DFT results

wurtzite GaN alloyed with Gd at 8.33% of the cation sites, (0001) film at -3% biaxial strain, one quasi-random Ga44Gd4N48 cell, lowest unconstrained path found for polarization reversal in 48 formula units by r2SCAN meta-GGA (remark: not checked against measurements) => ΔE_sw (switching barrier) 101.0 meV per formula unit